| crystal | space group | system | functional | remark | result |
|---|---|---|---|---|---|
| Hf6Sb2As | P-62m | - | r²SCAN+SOC | - | density of states within about 0.2 eV of the Fermi level 0.775 states/eV per atom |
| monoclinic Pd4Cu3Sn2 | C2/m | - | vdW-DF-cx | - | density of states within about 0.2 eV of the Fermi level 0.280 states/eV per atom |
| monoclinic SiMnSe4 | C2/m | - | optB86b-vdW | - | density of states within about 0.2 eV of the Fermi level 0.250 states/eV per atom; spin polarisation near the Fermi level -11.38 %; largest spin moment on one atom 2.871 μB |
| tetragonal V8W | I4/mmm | - | PBEsol | - | density of states within about 0.2 eV of the Fermi level 1.496 states/eV per atom; shear modulus (Hill average) 50.80 GPa; Young's modulus (Hill average) 141.0 GPa; elastic constant C11 318.6 GPa; elastic constant C12 156.7 GPa; elastic constant C13 152.8 GPa |
| rhombohedral Sc4RhCo2Hg | R-3m | (0001) plane strained biaxially by -1.2% | HSE12 | - | density of states within about 0.2 eV of the Fermi level 0.301 states/eV per atom; spin polarisation near the Fermi level 18.12 %; largest spin moment on one atom 1.857 μB |
| rhombohedral Ge7Si2C | R3m | - | MS2 | - | density of states within about 0.2 eV of the Fermi level 0.060 states/eV per atom |
| tetragonal Sc2FeGe4Sn2 | I4/mmm | - | PBEsol | - | density of states within about 0.2 eV of the Fermi level 0.360 states/eV per atom |
| Ag7Au | C2/m | - | LDA | - | density of states within about 0.2 eV of the Fermi level 0.249 states/eV per atom |
| orthorhombic Mn2SnPb3 | Fmm2 | biaxially strained by +2.4% in the (001) plane, cell otherwise fixed | PBEsol | - | density of states within about 0.2 eV of the Fermi level 0.869 states/eV per atom; spin polarisation near the Fermi level -34.95 %; largest spin moment on one atom 3.351 μB; mean in-plane stress, positive in tension 2.379 GPa |
| RuPtCu2Al2 | Fmm2 | - | PBEsol | - | density of states within about 0.2 eV of the Fermi level 0.523 states/eV per atom |
| cubic DyPd2Pb | Fm-3m | - | PBEsol+SOC | - | density of states within about 0.2 eV of the Fermi level 2.028 states/eV per atom; largest spin moment on one atom 4.562 μB; largest orbital moment on one atom, in size 3.033 μB |
| hexagonal TiWIr6 | P-6m2 | - | TPSS | - | density of states within about 0.2 eV of the Fermi level 0.391 states/eV per atom |
| Na6CdSn2 | C2/m | at 6 GPa | LDA | - | density of states within about 0.2 eV of the Fermi level 0.195 states/eV per atom |
| tetragonal URuAl5 | P4/mmm | - | LDA (VWN) | not the ground state | density of states within about 0.2 eV of the Fermi level 0.921 states/eV per atom; spin polarisation near the Fermi level 13.03 %; largest spin moment on one atom 1.350 μB |
| cubic Fe7InN2 | Fm-3m | (001) plane strained biaxially by -0.75% | HSE06 | - | density of states within about 0.2 eV of the Fermi level 0.255 states/eV per atom; spin polarisation near the Fermi level -37.73 %; largest spin moment on one atom 3.148 μB |
| tetragonal HfZrTi2V2Ru2 | P-4m2 | fixed HfZrTi2Mn2Ru2 cell | r2SCAN | - | density of states within about 0.2 eV of the Fermi level 0.698 states/eV per atom; spin polarisation near the Fermi level -60.65 %; largest spin moment on one atom 2.187 μB |
| orthorhombic Al2B3N4As | Imm2 | - | HSE06+D3(BJ) | - | density of states within about 0.2 eV of the Fermi level 0.065 states/eV per atom |
| tetragonal CoZn6Pd | P4/mmm | at 10 gigapascals | BEEF-vdW | - | density of states within about 0.2 eV of the Fermi level 0.490 states/eV per atom |
| rhombohedral Pt2RuAl4 | R3m | fixed Ni2RuAl4 cell | HSE06 | doubtful: the average over energy may be far from the value at the Fermi level itself, and can even change the other way | density of states within about 0.2 eV of the Fermi level 0.423 states/eV per atom |
| trigonal TiMnTe4 | P-3m1 | (0001) plane strained biaxially by +3% | LDA | - | density of states within about 0.2 eV of the Fermi level 0.672 states/eV per atom; spin polarisation near the Fermi level -38.55 %; largest spin moment on one atom 2.519 μB; magnetocrystalline anisotropy (positive for an easy axis) 0.320 meV/atom; magnetocrystalline anisotropy per volume (positive for an easy axis) 2.121 MJ/m³; orbital moment of the most magnetic element 0.062 μB |
| Y2TiNiSi2 | P-4m2 | - | r2SCAN | - | density of states within about 0.2 eV of the Fermi level 0.539 states/eV per atom; spin polarisation near the Fermi level 8.98 %; largest spin moment on one atom 0.520 μB |
| tetragonal PdNiSn4 | P4/mmm | uniaxially strained by +2.25% along [001], zero transverse strain | LDA | - | density of states within about 0.2 eV of the Fermi level 0.439 states/eV per atom |
| monoclinic YCoIn | C2/m | - | HSE06 | doubtful: it relaxed to a cell whose proportions differ from the given one's by over 8% | density of states within about 0.2 eV of the Fermi level 0.469 states/eV per atom; shear modulus (Hill average) 37.83 GPa; Young's modulus (Hill average) 97.31 GPa; Poisson's ratio (Hill average) 0.286; longitudinal speed of sound in a polycrystal 4.196 km/s; transverse speed of sound in a polycrystal 2.297 km/s |
| tetragonal CuPd5Cd2 | I4/mmm | fixed AgPd5Cd2 cell | WC | - | density of states within about 0.2 eV of the Fermi level 0.664 states/eV per atom |